Si; GFN1-xTB (tight binding); calculated widest DOS gap near the Fermi level EF 0.586 eV; calculated HOMO-LUMO gap 0.586 eV [observed: band gap 1.12 eV (diamond structure)]
TiGeSi2O8 in Immm, No. 71; HSEsol; calculated widest DOS gap near the Fermi level EF 3.402 eV; calculated HOMO-LUMO gap 3.402 eV
PdBr2 in C2/c; r²SCAN+rVV10; calculated widest DOS gap near the Fermi level EF 0.736 eV; calculated HOMO-LUMO gap 0.736 eV
InGaO3 (indium gallium oxide) in R32, No. 155; HSE06@PBE; calculated widest DOS gap near the Fermi level EF 2.960 eV; calculated HOMO-LUMO gap 2.960 eV [observed: InGaO3 (β-Ga2O3 type, C2/m): band gap 3.3 eV (approximate)]